Calculations on the fourth transition state in the aqueous cleavage of the Si-O bond of Si(OH)F2-OSiH3 (a cluster model of SiO2) by two HF (3 further explicit waters, etchant at 1 mol/L, its parts already together, associative path; at this point: Si-F forms and H transfer) with B3LYP-D4/C-PCM yield a length of the Si–O bond to the leaving group of 1.663 Å, an imaginary frequency magnitude of 100 1/cm, a Si···F distance for the bond being formed of 2.264 Å and an entering group–reaction centre–leaving group angle of 179 deg.

With r2SCAN+rVV10, we obtain for a surface O atom (bonded to Si, and to Mo of the adsorbate; 0.3 Å below the adsorbate-free surface's top heavy atom) beside the adsorbed product of the step O-MoCl3(OH)* + H2O → O-MoCl2(OH)2* + HCl (earlier: MoCl5 binds at O-H and loses Cl as HCl, then H2O replaces the grafted group's Cl with OH, releasing HCl) on α-cristobalite SiO₂(101) surface with 4.9 single silanol groups per nm² (coverage 0.61 per nm²) (remark: the product may have lower forms) an interatomic distance between bonded O and Si atoms of 1.65 Å and a substrate–adsorbate bond distance d(O–Mo) of 1.81 Å.

Calculations on the reaction MoO2Br2(g) + 3/8 (CH3)2NNH2(g) → Mo(s) + 3/4 CO2(g) + 3/8 N2(g) + 2 HBr(g) + 1/2 H2O(g) with ωB97M(2) with measured sublimation enthalpies (remark: the same calculation in ωB97M-V missed its lab check) yield a reaction enthalpy at 298 K of 0.41 eV.

With r2SCAN + harmonic transition-state theory, we obtain for the Si_2O≡Si• center near the interface in model 2 of HfO₂/SiO₂ on Si(001) (0.5 Å into the Si from interface 1, the upper (001) face of Si against SiO2, total charge +1, reaction: Si-H + H on an anion → bare Si + H2) (remark: one path at one site in one model; the reactants have a lower arrangement; only H's modes are counted; no tunnelling; the same calculation in HSE06 missed its lab check) a kH/kD for the forward reaction at 125 °C of 4.6 and a kH/kD for the forward reaction at 400 °C of 2.7.

Calculations on the aqueous conversion of [In(C6H6O7)(H2O)4]⁺ (pentagonal bipyramidal, singlet, ligand bound by 1 alcohol OH and 2 carboxyl O, protonated at carboxyl O and coordinated alcohol O) to [In(C6H6O7)(H2O)3]⁺ (octahedral, singlet, ligand bound by 1 alcohol OH and 2 carboxyl O, protonated at carboxyl O and coordinated alcohol O) (balanced by liquid water; ligand, in any protonation state: citrate) with LC-ωPBE-D3(BJ)/SMD//B3LYP-D4 with no outer waters (remark: not checked against measurements) yield a standard Gibbs energy difference (products − reactants) at 25 °C of -16.8 kJ mol⁻¹.

Calculations on the ligand transfer O* + NbF5 → O-NbF4* + F*, which hands F to a top Ti atom (originally bonded to 5 O) on pristine rutile TiO₂(110) (1.15 nm² cell) with ωB97M-V//r2SCAN+rVV10 (remark: not checked against measurements; a higher saddle may lie on the way; sensitive to the slab's thickness) yield a barrier height measured from the adsorbed state of 0.01 eV, a transition-state energy relative to the separated reactants of -2.04 eV, a barrier height for the reverse reaction of 0.11 eV and an overall barrier height, max(Ej − Ei) for state j after state i of 0.01 eV.

Calculations on CH₃NH₂ on Si-terminated NiSi₂(111) with rev-vdW-DF2 yield a minimum bond length from adsorbed-species nitrogen to surface silicon of 1.98 Å, a d(C–H) in the adsorbate of 1.10 Å, a d(C–N) in the adsorbate of 1.49 Å and a d(N–H) in the adsorbate of 1.03 Å.

Calculations on an iron interstitial (Feᵢ) in elemental silicon (charge 0, spin 1, about Td symmetry, nucleus: Si with 4 Si at 2.34 to 2.36 Å, 4.74 Å from the atom with the most spin, mean of 4 alike) with HSE06 hybrid DFT yield a spin density integrated over the atom's Voronoi cell of 0.001 electrons, a site-projected net spin of s character (PAW sphere) of -0.001 electrons and a net p-electron spin within the atom's projector augmented-wave sphere of 0.002 electrons.

Calculations on a wurtzite AlN(0001) capacitor with Re(0001) electrodes under short-circuit boundary conditions (8 cation planes thick, hcp Re strained to fit the film, abrupt single-domain model) with PBEsol on r2SCAN+rVV10 geometries (remark: the same calculation in r2SCAN+rVV10 missed its lab check; includes any change in the interface's bonding) yield a ΔφBn on switching P from pointing toward the electrode to pointing away from it of -0.26 eV.

Calculations on wurtzite-structure BeO with 25% of its cation sites occupied by Mg (stress-free, one quasi-random Be36Mg12O48 cell) with r2SCAN+rVV10 (remark: not checked against measurements) yield a cell length a of 2.844 Å and a c-axis lattice constant of 4.504 Å.

Calculations on tricarbonyl(1,3-cyclohexadiene)ruthenium adsorbed on bare RuAl(110) (coverage 1.00 per nm², intact) with r2SCAN+rVV10 yield a largest Δr(C–C) upon adsorption of -0.028 Å.

Calculations on pentatitanium trisilicide (space group P6₃/mcm) (stoichiometric crystal) with PBEsol + transition-state theory with r2SCAN vibrations (remark: the same calculation in r2SCAN missed its lab check on diffusion in compounds; a lower path may exist) yield a local Arrhenius slope −kB ∂ln D/∂(1/T) at 300 °C for net-transport, non-tracer D of Ti along c of 3.07 eV, a log10 of the mass-transport (non-tracer) diffusion coefficient of Ti along the c axis in cm²/s at 100 °C of -41.6, a log10 of the mass-transport (non-tracer) diffusion coefficient of Ti along the c axis in cm²/s at 300 °C of -27.1 and a log10 of the mass-transport (non-tracer) diffusion coefficient of Ti along the c axis in cm²/s at 400 °C of -23.1.

Calculations on a pair made of fluorine replacing oxygen and an oxygen vacancy (FO–VO) in α-aluminum(III) oxide (space group R-3c) (charge 0, spin 1/2, about C1 symmetry, nucleus: O with 4 Al at 1.85 to 1.97 Å, 3.37 Å from the atom with the most spin) with r2SCAN on HSE06 geometries (remark: in a test radical the isotropic part was over 25% off the all-electron value) yield a ¹⁷O A_iso of -28.8 MHz and an axial component of the ¹⁷O hyperfine tensor, (A∥ − A_iso)/2 of -2.92 MHz.

With rev-vdW-DF2, we obtain for the reaction cyclo[CH2CH2CH2CHCHCH]* → chd* + H* on Ru/Si-terminated CsCl-type RuSi(110) (chd: 1,3-cyclohexadiene) (remark: not checked against measurements) a ΔE_rxn (species adsorbed separately) of -0.03 eV.

Calculations on the reaction O-H* + Hf(OtBu)4 → O-Hf(OtBu)3* + tBuOH (Hf(OtBu)4 = tetrakis(tert-butoxo)hafnium) at a full inhibitor layer of aniline (bound by aniline + OH* → C6H6N* + H2O; 4.2 per nm²), less one molecule per cell, on a-HfO₂ with a surface OH coverage of 6.7 per nm² (1.19 nm² cell) with rev-vdW-DF2//r2SCAN+rVV10 (remark: not checked against measurements; a surface atom is drawn up, over an unknown barrier; one patch of a glass that a learned potential made) yield a ΔE_rxn (separated reactants → adsorbed products) of 0.43 eV and a ΔE, separated reactants → separated products of 0.87 eV.

Calculations on an O atom (bonded to 3 In; 2.83 Å from the defect) at an O vacancy (charge 0; the missing O was bonded to 3 In and 1 Zn; nearest metals In at 1.8 Å, Zn at 2.4 Å, In at 2.6 Å, In at 2.7 Å and In at 3.0 Å) in amorphous oxide of In and Zn in the atomic ratio 5:1 with r2SCAN meta-GGA (remark: such values missed their lab check; a learned potential made the glass; it may ionize in a larger cell) yield a ¹⁷O NMR quadrupolar coupling parameter C_Q of 4.83 MHz and an asymmetry ηQ of the quadrupole coupling tensor of 0.60.

Calculations on the reaction MnCl(CO)(g) + e⁻ → MnCl⁻(g) + CO⁺(g) + e⁻ with r2SCAN-D4//ωB97X-D3(BJ) (remark: not checked against measurements) yield a thermochemical threshold Eth(0 K) of 13.68 eV.

Calculations on an O atom (neighbours Ga at 1.88 Å (which has 5 O), Ga at 1.89 Å (5 O), Ga at 1.91 Å (5 O)) in Ga₂O₃ in the amorphous state (defect-free, quenched sample 4) with LAK ΔSCF on r2SCAN geometries (remark: not checked against measurements; a learned potential made the glass) yield a core-electron binding energy shift ΔCEBE of O 1s from the O mean in the defect-free film of 0.08 eV.

With optB88-vdW//rev-vdW-DF2, we obtain for Ru(acac)(CO)₂(ads) on Ru(10-11) (acac: acetylacetonate) (remark: the same calculation in rev-vdW-DF2 missed its lab check) an energy of formation from Ru(s), CH₄(g), H₂O(g) and H₂(g) of 5.30 eV.

With ωB97M-V/SMD//B3LYP-D4, we obtain for the H₂SO₄-facilitated splitting of the Si–N linkage of SiF₃-NHSiH₃ (a molecular model of silicon nitride) by water in aqueous media (3 further explicit waters, etchant at 1 mol/L, its parts already together, associative path) (remark: this method missed its lab check) a Gibbs free energy of the reactant complex relative to the separated reactants at 25 °C of 26.7 kJ mol⁻¹, a ΔG‡(TS1) vs. separated reactants (Si–O formation, 25 °C) of 42.5 kJ mol⁻¹, a G_rel of the 1st intermediate (adduct, T = 25 °C, referenced to separated reactants) of 23.7 kJ mol⁻¹, a relative free energy of the second transition structure (H transfer) at 25 °C, with the sum of the isolated reactants set to zero of 27.7 kJ mol⁻¹, a second-intermediate free energy referenced to the free reactants (adduct, 25 °C) of 18.0 kJ mol⁻¹ and a Gibbs free energy of TS3 (Si-O bond formation) relative to the separated reactants at 25 °C of 21.4 kJ mol⁻¹.

With r2SCAN ΔSCF on HSE06 geometries, we obtain for an N atom (bonded to 3 Si at 1.69 to 2.14 Å; 2.7 Å from the defect's centre; 3.4 Å into the amorphous Si3N4 from the interface at the Ga face (0001) of GaN) at an N vacancy (charge -1; 3.7 Å into the amorphous Si3N4 from the interface at the Ga face (0001) of GaN) in a stack of Si₃N₄ on the polar planes of GaN (remark: atoms' shifts narrowly missed their lab check; one small model of the interface; includes a wider rearrangement of the stack; atoms move off their sites; includes this model's interface dipole; not converged with the cell's size) a N 1s CLS vs. the mean BE in the defect-free GaN interior of -1.31 eV.

Calculations on gaseous BiMe3 (name: trimethylbismuth) with ωB97M-V//ωB97X-D3(BJ) (remark: not checked against measurements) yield a vertical ionisation energy (VIE) of 8.36 eV.

With HSE06 on r2SCAN geometries, we obtain for an O atom (bonded to 4 Zn at 1.96 to 2.18 Å) in amorphous oxide of In and Zn in the atomic ratio 1:3 (defect-free, quenched sample 4) (remark: such values missed their lab check; a learned potential made the glass) a ¹⁷O NMR quadrupolar coupling parameter C_Q of 3.08 MHz.

With transition-state theory on optB88-vdW//r2SCAN+rVV10 (no better than guessing on published processes), we obtain for the initial uptake of MoCl5 after the inhibitor butylphosphonic acid (100 Pa; a full layer wherever it stays) on clean (0001) surface of ruthenium in comparison with amorphous SiO₂ bearing 4.1 OH per square nanometer (precursor at 10 Pa) (remark: r2SCAN+rVV10 missed its lab check on sticking probabilities; first steps on ideal surfaces, not a film's selectivity; one patch of a glass that a learned potential made; the limits are for a further step that takes 1 s or no time; the slab has a lower form; this approach missed its lab check on selectivity; uptake on SiO2 is rough) a lower bound on the uptake rate on Ru(0001) relative to that on SiO₂ at 250 °C, as log10 of -29.0 and an upper bound on log10 of the uptake-rate ratio, Ru(0001) to SiO₂, at 250 °C of 2.4.

With optB88-vdW//rev-vdW-DF2, we obtain for WOI₃ (space group Pnnm) (remark: open d shells are described poorly without a U; on a k-mesh that can miss the band edges) a calculated E_gap of 0.2 eV.

Calculations on the dissociation of adsorbed Ta(C₂H₄)I₄ into adsorbed TaI₄ and C₂H₄ on the Al-terminated Al₃Ta(110) surface with rev-vdW-DF2 (remark: this method missed its lab check) yield an ETS − EIS, with the adsorbed reactant as initial state of 0.38 eV.

With ωB97M-V//ωB97X-D3(BJ), we obtain for the gas-phase dissociation SiMe(SiH3) → SiMe + SiH3 (remark: not checked against measurements) a bond dissociation energy D_0 of 2.63 eV.

With r2SCAN + spin-orbit coupling, we obtain for vasilite (Pd₁₆S₇) (r2SCAN structure) a G/A (ballistic) across (001) of 0.253 ×10¹⁵ S/m², a G/A (ballistic) across (110) of 0.252 ×10¹⁵ S/m² and a G/A (ballistic) across (111) of 0.249 ×10¹⁵ S/m².

With PBE0-D3(BJ)/SMD//B3LYP-D4 with no outer waters and a literature proton hydration energy, we obtain for the aqueous equilibrium [Mn(C3H4N2)(H2O)5]²⁺ ⇌ [Mn(C3H4N2)(OH)(H2O)4]⁺ + H⁺ (ligand, in any protonation state: imidazole) (remark: the same calculation in ωB97M-V/SMD missed its lab check; the method's mean absolute error on like measurements is 4.1 log units) a pK_a at 25 °C of 12.7.

Calculations on a freestanding 0.45-nm-diameter nanowire oriented along the [010] direction of titanium monosilicide (space group Pnma) (4 atoms per repeat, as Ti2Si2) with PBEsol on rescaled r2SCAN geometries (remark: this method missed its lab check on elements' work functions) yield a WF of 3.84 eV.

With DD-r2SCAN, we obtain for a pair made of fluorine replacing oxygen and a hydrogen interstitial (F_O–Hᵢ) in cubic yttrium sesquioxide (space group Ia-3) (in its lowest form at each charge) (remark: the pair may not be bound; not checked against measurements) an E(0/2+) - E_VBM of 3.81 eV, a pressure derivative of the (+2/0) level position above the valence-band maximum of -2 meV/GPa and a pressure dependence of the (+2/0) level depth below EC, d(EC − ET)/dP of 32 meV/GPa.

With CCSD(T)//ωB97X-D3(BJ), we obtain for electron-impact ion-pair formation from gas-phase ZrCl₃Br giving ZrCl₃⁺ and Br⁻ (remark: not checked against measurements) a thermochemical threshold Eth(0 K) of 8.82 eV.